First-principles data

| compound | space group | method | result | experimental value |
|---|---|---|---|---|
| Sr₃Cr₁₀O₁₆ | P2₁/m | r2SCAN+U | formation energy -2.36 eV per atom | - |
| LiCuAuSn | P-3m1 | r2SCAN | bulk modulus 83 GPa | - |
| MgSiSe3 | I-42d | r2SCAN+rVV10 | density 3.71 g/cm³; cohesive energy 3.80 eV/atom | - |
| Na₃AuO | Pm-3m | r2SCAN+rVV10 | net magnetic moment 0.00 μB per atom | - |
| NaLaTcH7 | P-421m | r2SCAN | theoretical band gap 2.09 eV | - |
| LuOCl | R-3m | r2SCAN+rVV10 | exfoliation energy 13.8 meV/Å² | - |
| Ca2Pd4GeSb | Pmn21 | r2SCAN | density 7.34 g/cm³; energy above competing phases 12 meV/atom; cohesive energy 4.18 eV/atom; states at Fermi level 0.29 per eV per atom | - |
| NaPdCrF₆ | R3 | r2SCAN+U | theoretical least direct gap 2.16 eV | - |
| Ba2ZnBi2 | Ibam | r2SCAN+rVV10 | net magnetic moment 0.00 μB per atom | - |
| patronite VS4 | C2/c | r2SCAN | largest atomic moment 0.97 μB; magnetisation 0.00 T; lead of parallel spins over the best other order -123 meV per magnetic atom | - |
| MgGeO3 | R3c | r2SCAN | density 5.09 g/cm³; cohesive energy 5.09 eV/atom | MgGeO3 (ilmenite, R-3): density 4.97 g/cm³ |
| wolframite-type MnReO₄ | - | r2SCAN+U | largest atomic moment 4.15 μB; magnetisation 0.68 T; size of the spin polarisation at Fermi level 100 % | - |